Relaxed structures from a DFT study of randomly placed Cu atoms on Ta sites in Ta (Im-3m); 6.0 per 100 lattice sites

They can include metastable forms, forms that only their symmetry keeps from distorting, and reference structures, such as a clean host or a free molecule. Many lattices were held, and may come from another functional. Learned potentials proposed many of the starting structures, and made any amorphous part.

A periodic cell (12 Cu and 188 Ta atoms), relaxed in PBEsol with the lattice free:
200
Lattice="-3.242 -6.4975 -13.0171 3.2554 -13.0116 6.5133 -14.6519 -1.6217 4.8958" pbc="T T T"
Ta -4.882 -8.125 -11.386
Ta -6.512 -9.754 -9.752
Ta -3.242 -9.748 -9.789
Ta -6.501 -6.494 -9.771
Ta -3.254 -6.507 -9.77
Ta -1.62 -14.665 -8.176
Ta -1.626 -11.401 -8.158
Ta -8.107 -11.387 -8.13
Ta -4.882 -11.412 -8.133
Ta -14.64 -8.12 -8.134
Ta -11.38 -8.124 -8.13
Ta -8.125 -8.109 -8.136
Ta -4.871 -8.142 -8.136
Ta -4.869 -4.87 -8.131
Ta -6.481 -16.253 -6.53
Ta -3.249 -16.269 -6.468
Ta -13.001 -12.988 -6.501
Ta -9.775 -13.02 -6.516
Ta -6.502 -13.041 -6.521
Ta -3.241 -13.033 -6.512
Ta -16.272 -9.788 -6.521
Ta -9.764 -9.758 -6.508
Ta -6.505 -9.769 -6.509
Ta -3.238 -9.764 -6.515
Ta -12.998 -9.74 -6.493
Ta -13.014 -6.498 -6.492
Ta -9.761 -6.489 -6.521
Ta -6.518 -6.479 -6.51
Ta -3.24 -6.488 -6.505
Ta -8.134 -17.872 -4.899
Cu -4.87 -17.875 -4.857
Ta -1.612 -17.867 -4.881
Ta -14.666 -14.649 -4.881
Ta -11.381 -14.647 -4.883
Ta -8.121 -14.643 -4.881
Ta -4.877 -14.642 -4.885
Ta -1.619 -14.636 -4.892
Ta -14.646 -11.368 -4.867
Ta -11.388 -11.388 -4.864
Ta -8.124 -11.392 -4.869
Ta -4.876 -11.377 -4.862
Ta -14.629 -8.124 -4.866
Ta -4.882 -8.131 -4.868
Ta -1.624 -8.121 -4.869
Ta -1.621 -4.853 -4.891
Ta -4.864 -4.849 -4.889
Ta -1.624 -11.4 -4.847
Ta -11.377 -8.123 -4.839
Ta -8.141 -8.125 -4.84
Ta -8.136 -4.877 -4.85
Ta -13.035 -16.275 -3.25
Ta -9.754 -16.264 -3.252
Ta -13.02 -13.008 -3.256
Ta -9.761 -13.007 -3.253
Ta -6.491 -13.027 -3.255
Ta -16.265 -9.743 -3.254
Ta -3.257 -6.5 -3.263
Ta -6.505 -3.241 -3.254
Ta -3.259 -3.237 -3.291
Ta -9.744 -19.525 -3.245
Ta -6.486 -19.501 -3.245
Ta -6.492 -16.266 -3.244
Ta -0.015 -16.25 -3.242
Ta -3.22 -16.239 -3.216
Ta -3.242 -13.019 -3.232
Ta -0.012 -13.02 -3.22
Ta -6.519 -9.751 -3.211
Ta -12.997 -9.732 -3.234
Ta -9.762 -9.747 -3.221
Ta -3.245 -9.745 -3.234
Ta -16.258 -6.467 -3.249
Ta -12.983 -6.48 -3.223
Ta -9.766 -6.5 -3.236
Ta -6.519 -6.499 -3.227
Cu -1.648 -4.868 -1.769
Ta -1.629 -1.616 -1.657
Ta -14.667 -17.89 -1.626
Ta -11.382 -17.878 -1.624
Ta -8.129 -17.89 -1.637
Ta -4.872 -17.875 -1.613
Ta -14.644 -14.639 -1.602
Ta -11.396 -14.638 -1.611
Ta -8.147 -14.642 -1.603
Ta -4.876 -14.633 -1.612
Cu -1.598 -14.607 -1.588
Ta -14.632 -11.379 -1.586
Ta -11.396 -11.384 -1.603
Ta -8.13 -11.384 -1.618
Ta -4.865 -11.381 -1.609
Ta -1.609 -11.39 -1.578
Ta -14.61 -8.109 -1.594
Ta -4.878 -8.108 -1.623
Ta -1.619 -8.099 -1.612
Ta -8.145 -4.869 -1.615
Ta -4.876 -4.873 -1.632
Ta -14.632 -4.843 -1.598
Ta -11.389 -4.847 -1.599
Ta -11.326 -8.105 -1.549
Ta -8.191 -8.115 -1.542
Ta -13.001 -19.53 0.025
Ta -13.015 -16.262 0.046
Ta -9.76 -16.284 0.035
Ta -6.508 -16.263 0.003
Ta -3.255 -16.257 0.004
Ta 0.001 -16.237 0.007
Cu -0.037 -13.054 -0.028
Ta -13.013 -13.004 0.047
Ta -9.766 -13.031 0.012
Ta -6.509 -13.012 0.02
Ta -3.239 -13.018 0.003
Cu -9.776 -9.86 0.026
Ta -6.519 -9.753 0.032
Ta -12.991 -9.748 0.033
Ta -3.227 -9.733 0.026
Ta 0.003 -9.702 -0.004
Ta -13.001 -6.496 0.032
Ta -6.488 -6.492 0.021
Cu -9.772 -6.384 0.026
Ta -3.179 -6.433 0.005
Ta -0.055 -6.386 0.002
Ta -3.209 -3.293 -0.01
Ta -0.137 -3.315 0.002
Ta -9.76 -3.245 0.017
Ta -6.471 -3.247 0.006
Ta -0.024 -0.039 -0.023
Ta -11.399 -17.887 1.648
Cu -8.132 -17.891 1.641
Ta -4.862 -14.629 1.635
Ta -1.615 -14.602 1.622
Ta 1.628 -14.601 1.613
Ta -4.87 -11.359 1.645
Ta -1.609 -11.377 1.613
Ta 1.528 -11.403 1.592
Ta -14.61 -8.112 1.644
Ta -11.351 -8.108 1.605
Ta -8.193 -8.119 1.59
Ta -4.884 -8.109 1.619
Ta -1.624 -8.13 1.645
Ta -8.148 -4.873 1.632
Ta -4.87 -4.904 1.639
Ta -11.4 -4.848 1.643
Ta -8.123 -1.632 1.626
Ta -4.866 -1.647 1.627
Ta -11.411 -14.633 1.682
Ta -8.131 -14.614 1.653
Ta -14.625 -11.376 1.656
Ta -11.396 -11.378 1.681
Ta -8.151 -11.379 1.659
Ta -14.63 -4.852 1.657
Cu -1.668 -4.873 1.763
Cu 0.005 -9.752 3.217
Ta -6.543 -9.744 3.239
Ta -6.529 -6.513 3.245
Ta -0.006 -6.485 3.239
Ta -9.754 -16.252 3.273
Ta -6.514 -16.263 3.258
Ta -13.028 -16.245 3.294
Ta -13.042 -13.017 3.328
Ta -9.766 -13.02 3.274
Ta -6.502 -12.999 3.27
Ta -3.242 -12.979 3.251
Ta 0.003 -13.025 3.259
Ta -13.019 -9.72 3.289
Ta -9.771 -9.744 3.269
Ta -3.273 -9.727 3.264
Ta -12.985 -6.465 3.278
Ta -9.751 -6.496 3.274
Ta -3.266 -6.546 3.268
Ta -13.035 -3.272 3.294
Ta -9.764 -3.261 3.277
Ta -6.501 -3.253 3.256
Ta 1.599 -11.362 4.835
Ta -1.608 -11.35 4.834
Ta -11.357 -14.624 4.912
Ta -8.118 -14.644 4.91
Ta -4.871 -14.649 4.896
Ta -1.61 -14.615 4.887
Ta -11.394 -11.418 4.924
Ta -8.142 -11.383 4.888
Ta -4.866 -11.372 4.89
Ta -1.57 -8.156 4.867
Ta -11.437 -8.133 4.87
Ta -8.159 -8.137 4.856
Cu -4.928 -8.142 4.877
Cu -11.349 -4.87 4.898
Ta -8.121 -4.882 4.877
Ta -9.765 -16.255 6.536
Cu -9.705 -13.028 6.517
Ta -6.475 -12.976 6.517
Ta -3.217 -12.98 6.518
Ta -0.005 -13.007 6.531
Ta -13.054 -9.754 6.522
Ta -6.514 -9.76 6.496
Ta -9.777 -9.741 6.521
Ta -13.009 -6.49 6.509
Ta -11.392 -14.609 8.123
Ta -11.369 -11.415 8.104
Ta -8.148 -11.402 8.13
Ta -8.135 -14.653 8.16
Ta -9.78 -13.034 9.784

A periodic cell (12 Cu and 188 Ta atoms), relaxed in PBEsol with the lattice free:
200
Lattice="0.0024 -6.4885 -13.0137 -13.0267 -6.4924 3.2577 -6.5204 12.9987 -6.5163" pbc="T T T"
Ta -8.156 4.898 -17.96
Ta -9.795 0.028 -16.272
Ta -13.007 3.303 -16.306
Ta -9.841 3.296 -16.325
Ta -6.547 3.286 -16.307
Ta -6.533 6.52 -16.283
Cu -13.006 -0.01 -16.148
Ta -8.155 -1.654 -14.652
Ta -17.901 -1.586 -14.692
Ta -17.917 1.634 -14.687
Ta -14.651 1.647 -14.679
Ta -11.4 1.651 -14.664
Ta -8.162 1.656 -14.669
Ta -4.897 1.667 -14.662
Ta -11.412 4.904 -14.654
Ta -8.165 4.908 -14.668
Ta -14.662 -1.607 -14.649
Ta -11.387 -1.631 -14.636
Ta -4.905 -1.62 -14.631
Ta -9.748 -3.29 -13.032
Ta -6.487 -3.27 -13.021
Ta -3.257 -3.272 -13.032
Ta -16.294 -3.222 -13.029
Ta -13.034 -3.245 -13.024
Ta -16.286 0.029 -13.042
Ta -13.024 0.022 -13.025
Ta -9.766 0.014 -13.029
Ta -6.519 0.012 -13.031
Ta -3.268 -0.006 -13.028
Ta -16.292 3.265 -13.038
Ta -13.035 3.263 -13.047
Ta -9.777 3.286 -13.033
Ta -6.521 3.287 -13.007
Ta -9.768 6.527 -13.019
Ta -6.504 6.526 -12.987
Ta -6.508 9.755 -12.967
Ta -8.091 -8.122 -11.464
Cu -4.89 -8.016 -11.467
Ta -14.661 -8.134 -11.412
Ta -11.388 -8.126 -11.435
Ta -14.67 -4.866 -11.389
Ta -11.384 -4.868 -11.422
Ta -8.125 -4.892 -11.43
Ta -4.889 -4.904 -11.44
Ta -1.633 -4.867 -11.429
Ta -17.923 -1.582 -11.405
Ta -14.656 -1.598 -11.403
Ta -11.399 -1.621 -11.403
Ta -8.137 -1.634 -11.394
Ta -4.882 -1.635 -11.411
Ta -1.625 -1.625 -11.397
Ta -17.914 1.642 -11.383
Ta -14.67 1.644 -11.399
Ta -11.402 1.639 -11.404
Ta -8.138 1.646 -11.396
Ta -4.892 1.628 -11.379
Ta -14.665 4.89 -11.376
Ta -11.407 4.902 -11.355
Ta -8.141 4.912 -11.382
Ta -4.887 4.891 -11.375
Ta -8.186 8.164 -11.375
Ta -9.756 -9.788 -9.849
Ta -13.038 -9.748 -9.811
Ta -13.02 -6.51 -9.787
Ta -9.746 -6.527 -9.81
Ta -6.492 -6.482 -9.796
Ta -3.271 -6.474 -9.803
Ta -6.511 -3.285 -9.795
Ta -3.245 -3.261 -9.788
Ta -13.025 -3.24 -9.76
Ta -9.775 -3.247 -9.766
Ta -9.762 0.009 -9.774
Ta -6.509 0.007 -9.757
Ta -3.251 0.004 -9.752
Ta -9.76 3.24 -9.752
Ta -16.294 3.256 -9.753
Ta -9.772 6.512 -9.752
Ta -6.509 6.518 -9.768
Ta -6.468 9.722 -9.756
Ta -16.294 -3.208 -9.745
Ta -16.296 0.021 -9.734
Ta -13.037 0.015 -9.739
Ta -13.049 3.261 -9.75
Ta -6.513 3.282 -9.742
Ta -3.272 3.281 -9.74
Ta -13.041 6.524 -9.741
Ta -11.387 -8.139 -8.155
Ta -8.141 -8.128 -8.182
Ta -8.153 -4.877 -8.151
Ta -8.152 8.139 -8.166
Ta -14.651 -4.864 -8.131
Ta -11.393 -4.88 -8.138
Ta -4.883 -4.868 -8.136
Ta -1.612 -4.862 -8.108
Ta -14.669 -1.606 -8.107
Ta -11.394 -1.622 -8.121
Ta -8.13 -1.632 -8.119
Ta -4.88 -1.645 -8.114
Ta -1.626 -1.628 -8.098
Cu -17.878 1.643 -8.117
Ta -14.651 1.65 -8.12
Ta -11.389 1.635 -8.108
Ta -8.137 1.629 -8.101
Ta -4.886 1.607 -8.13
Ta -17.901 4.915 -8.104
Ta -14.69 4.883 -8.125
Ta -11.407 4.883 -8.144
Ta -8.168 4.887 -8.123
Cu -4.903 4.869 -8.116
Ta -11.398 8.154 -8.134
Cu -13.03 6.491 -6.653
Ta -6.538 9.768 -6.573
Ta -13.019 -9.741 -6.506
Ta -13.026 -6.501 -6.506
Ta -9.765 -6.497 -6.501
Ta -6.524 -6.492 -6.516
Ta -13.035 -3.248 -6.48
Ta -9.766 -3.248 -6.474
Ta -6.504 -3.247 -6.49
Ta -3.243 -3.25 -6.493
Ta -16.29 0.009 -6.488
Ta -13.037 -0.004 -6.472
Ta -9.784 -0.013 -6.484
Ta -6.513 -0.001 -6.476
Ta -3.243 -0.007 -6.455
Ta -6.521 3.237 -6.475
Ta -3.276 3.249 -6.489
Ta -16.281 3.29 -6.499
Ta -13.051 3.279 -6.509
Ta -9.778 3.256 -6.484
Ta -9.778 6.514 -6.526
Ta -6.511 6.504 -6.526
Ta -16.293 6.567 -6.481
Ta -9.814 9.762 -6.508
Ta -14.637 -1.624 -4.854
Ta -17.92 1.643 -4.894
Ta -11.417 1.645 -4.869
Ta -4.895 1.595 -4.858
Ta -14.664 1.668 -4.887
Ta -17.915 4.944 -4.909
Ta -11.463 4.913 -4.883
Ta -8.174 4.87 -4.884
Ta -4.922 4.853 -4.862
Ta -14.614 4.979 -4.883
Ta -11.437 8.018 -4.909
Ta -14.485 8.094 -4.895
Ta -8.207 8.138 -4.913
Ta -4.903 8.141 -4.894
Ta -11.395 -8.12 -4.844
Ta -14.664 -4.87 -4.845
Ta -11.398 -4.855 -4.843
Ta -8.128 -4.858 -4.845
Ta -4.905 -4.863 -4.848
Ta -11.388 -1.611 -4.847
Ta -8.146 -1.627 -4.835
Ta -4.872 -1.628 -4.845
Ta -1.584 -1.621 -4.818
Ta -8.177 1.578 -4.801
Ta -16.308 0.011 -3.274
Ta -16.28 3.28 -3.278
Ta -13.029 3.252 -3.255
Ta -16.283 6.535 -3.289
Ta -6.525 6.5 -3.279
Ta -3.269 6.482 -3.281
Ta -13.005 -6.477 -3.214
Ta -9.775 -6.485 -3.195
Ta -13.038 -3.244 -3.21
Ta -9.799 -3.218 -3.214
Ta -6.523 -3.21 -3.201
Cu -3.29 -3.235 -3.236
Ta -13.045 -0.012 -3.248
Cu -9.821 -0.028 -3.217
Ta -6.469 -0.026 -3.209
Ta -3.26 0.008 -3.226
Ta -6.536 3.211 -3.245
Ta -3.271 3.232 -3.247
Ta -9.796 3.257 -3.244
Ta -1.647 -1.631 -1.671
Ta -11.392 1.611 -1.653
Ta -1.603 1.605 -1.66
Ta -14.64 -4.882 -1.588
Ta -11.384 -4.844 -1.582
Ta -8.154 -4.823 -1.603
Ta -14.688 -1.62 -1.645
Cu -11.403 -1.622 -1.644
Ta -8.111 -1.594 -1.639
Ta -4.89 -1.599 -1.587
Ta -14.654 1.637 -1.64
Ta -8.13 1.572 -1.599
Cu -4.891 1.595 -1.604
Ta -3.222 0.01 -0.052
Cu -12.996 -6.465 0.015
Ta -13.016 -3.217 -0.003
Ta -9.728 -3.242 0.008
Ta -6.463 -3.22 -0.002
Ta -13.027 -0.014 -0.025
Ta -9.793 -0.035 -0.05
Cu -6.457 0.012 -0.023
Cu -11.477 -4.893 1.585
Ta -13.037 -6.482 3.215

A periodic cell (12 Cu and 188 Ta atoms), relaxed in PBEsol with the lattice free:
200
Lattice="-0.0028 -6.5165 13.0369 -0.0114 -13.0157 -6.5097 16.2202 0.0128 0.0028" pbc="T T T"
Ta -0.01 -12.997 -6.502
Ta 3.26 -13.006 -6.5
Ta 1.589 -11.354 -4.881
Cu 4.851 -11.363 -4.888
Ta 8.091 -11.376 -4.898
Ta 14.573 -11.363 -4.892
Ta 11.364 -11.35 -4.9
Ta 0 -13.007 -3.253
Ta 3.251 -12.967 -3.256
Ta 6.47 -12.992 -3.28
Ta 9.694 -13 -3.288
Ta 12.955 -12.989 -3.26
Ta 6.469 -9.761 -3.283
Ta 9.736 -9.753 -3.283
Ta 3.203 -9.746 -3.257
Ta 6.5 -6.521 -3.264
Ta 12.981 -9.741 -3.226
Ta 16.206 -9.724 -3.234
Ta 11.323 -14.64 -1.656
Ta 1.62 -14.648 -1.629
Ta 4.86 -14.632 -1.621
Ta 8.092 -14.638 -1.633
Ta 14.584 -14.631 -1.628
Ta 1.599 -11.355 -1.618
Ta 4.851 -11.367 -1.585
Ta 8.101 -11.372 -1.602
Ta 11.352 -11.385 -1.621
Ta 14.585 -11.362 -1.635
Ta 1.55 -8.097 -1.629
Ta 4.832 -8.142 -1.613
Ta 8.124 -8.128 -1.623
Ta 11.399 -8.129 -1.618
Ta 14.607 -8.102 -1.648
Ta 1.589 -4.921 -1.636
Ta 4.857 -4.89 -1.618
Ta 8.122 -4.907 -1.631
Ta 11.378 -4.882 -1.64
Ta 14.605 -4.889 -1.641
Ta -0.01 -16.256 0.018
Ta 9.704 -16.273 0.04
Ta 12.959 -16.251 0.03
Ta 0.005 -13.01 -0.024
Ta 3.212 -12.996 0.012
Ta 6.474 -13.005 0.022
Ta 9.739 -13.009 0.021
Ta 12.95 -13.025 -0.01
Ta 6.48 -9.766 -0.007
Ta 9.768 -9.77 0.025
Ta 3.199 -9.744 0.022
Ta 16.14 -9.72 0.047
Ta 3.212 -6.514 -0.01
Ta 6.482 -6.523 0.005
Ta 9.755 -6.538 -0.004
Ta 12.992 -6.498 -0.03
Ta 0.012 -3.284 -0.003
Ta 3.236 -3.261 0.015
Ta 6.487 -3.256 -0.003
Cu 9.732 -3.31 0.008
Ta 12.971 -3.266 0.003
Ta 13.041 -9.74 0.054
Ta 16.191 -6.495 0.061
Cu 14.589 -11.493 1.519
Ta 11.358 -14.626 1.645
Ta 14.578 -14.61 1.632
Ta 1.571 -11.371 1.635
Ta 11.402 -11.395 1.635
Ta 4.869 -8.151 1.649
Ta 8.085 -8.158 1.643
Ta 1.615 -8.136 1.631
Ta 11.386 -8.131 1.625
Cu 14.566 -8.018 1.648
Ta 1.629 -4.905 1.649
Ta 4.865 -4.921 1.638
Ta 8.1 -4.913 1.633
Ta 11.365 -4.895 1.622
Ta 14.591 -4.876 1.646
Ta 1.627 -1.624 1.632
Ta 4.885 -1.641 1.629
Ta 8.12 -1.622 1.589
Ta 11.335 -1.628 1.604
Ta 14.578 -1.612 1.625
Ta 1.592 -14.628 1.654
Ta 4.848 -14.628 1.653
Ta 8.1 -14.63 1.663
Ta 4.857 -11.363 1.686
Ta 8.105 -11.383 1.662
Ta 13.082 -9.812 3.21
Ta 16.101 -9.769 3.187
Ta 9.76 -6.532 3.249
Ta 9.721 -3.259 3.249
Ta 6.484 -3.241 3.241
Ta 3.244 -16.269 3.294
Ta 6.487 -16.296 3.293
Ta 9.721 -16.255 3.293
Ta 12.932 -16.21 3.303
Ta 16.179 -16.215 3.287
Ta 3.185 -13.014 3.29
Ta 6.492 -13.033 3.282
Ta 9.77 -13.018 3.278
Ta 13.015 -12.949 3.295
Ta 16.137 -12.95 3.282
Ta 3.169 -9.763 3.267
Cu 6.49 -9.766 3.276
Ta 9.815 -9.784 3.269
Cu 3.232 -6.536 3.268
Ta 6.48 -6.528 3.259
Ta 12.965 -6.524 3.281
Ta 16.201 -6.525 3.294
Ta 0.008 -3.283 3.263
Ta 12.968 -3.265 3.251
Ta 3.249 -3.232 3.257
Ta 8.092 -4.906 4.847
Ta 1.584 -17.885 4.905
Ta 4.856 -17.889 4.914
Cu 8.098 -17.865 4.894
Ta 11.336 -17.888 4.897
Ta 14.577 -17.868 4.914
Ta 1.581 -14.609 4.929
Ta 4.832 -14.636 4.912
Ta 8.109 -14.615 4.893
Cu 11.364 -14.601 4.892
Ta 14.577 -14.569 4.92
Ta 1.547 -11.381 4.903
Ta 4.856 -11.376 4.882
Ta 8.122 -11.382 4.877
Ta 11.415 -11.392 4.893
Cu 14.616 -11.37 4.885
Ta 1.604 -8.162 4.861
Ta 4.857 -8.157 4.874
Ta 8.114 -8.166 4.875
Ta 14.603 -8.169 4.889
Ta 11.386 -8.148 4.881
Ta 1.63 -4.901 4.889
Ta 4.855 -4.912 4.873
Ta 11.35 -4.886 4.891
Ta 14.605 -4.873 4.904
Ta 6.489 -19.509 6.518
Ta 9.683 -19.454 6.514
Ta 12.924 -19.493 6.527
Ta 3.232 -16.272 6.538
Ta 6.484 -16.275 6.52
Ta 9.732 -16.237 6.485
Ta 12.959 -16.19 6.515
Ta 16.2 -16.22 6.53
Ta 3.165 -13.015 6.537
Ta 6.497 -13.03 6.516
Ta 9.792 -13.027 6.512
Ta 13.053 -12.955 6.547
Ta 3.197 -9.761 6.499
Ta 6.49 -9.771 6.522
Ta 9.781 -9.786 6.491
Ta 13.04 -9.83 6.52
Ta 16.16 -9.812 6.523
Ta -0.001 -6.557 6.506
Ta 3.241 -6.526 6.529
Ta 6.489 -6.524 6.512
Ta 9.732 -6.524 6.525
Ta 12.968 -6.543 6.52
Ta 3.247 -3.266 6.518
Ta 6.485 -3.256 6.526
Ta 16.082 -12.96 6.615
Ta 8.111 -14.651 8.129
Ta 4.854 -11.38 8.13
Ta 8.117 -11.397 8.138
Ta 4.86 -8.152 8.13
Ta 1.61 -4.889 8.149
Ta 4.873 -4.894 8.137
Ta 8.108 -4.888 8.144
Cu 14.599 -14.708 8.175
Ta 1.564 -14.636 8.158
Ta 4.848 -14.625 8.153
Ta 11.397 -14.622 8.158
Ta 1.547 -11.403 8.161
Ta 11.414 -11.41 8.165
Ta 1.604 -8.165 8.15
Ta 11.367 -8.16 8.17
Ta 8.114 -8.145 8.155
Ta 14.594 -8.149 8.187
Ta 11.346 -4.874 8.169
Ta 14.584 -4.868 8.169
Cu 14.608 -11.307 8.274
Ta 3.225 -13.037 9.745
Ta 13.072 -13.03 9.724
Cu 16.125 -13.02 9.687
Ta 9.766 -13.032 9.759
Ta -0.003 -9.774 9.797
Ta 3.212 -9.784 9.781
Ta 6.488 -9.767 9.794
Ta 9.75 -9.776 9.762
Ta 12.969 -9.763 9.827
Ta 3.259 -6.506 9.815
Ta 6.499 -6.498 9.807
Ta 9.708 -6.487 9.8
Ta 12.945 -6.503 9.793
Ta 16.208 -6.501 9.789
Ta 1.62 -8.15 11.426
Ta 8.122 -8.189 11.416
Ta 4.887 -8.142 11.416
Ta 11.307 -8.149 11.437
Ta 14.572 -8.143 11.426
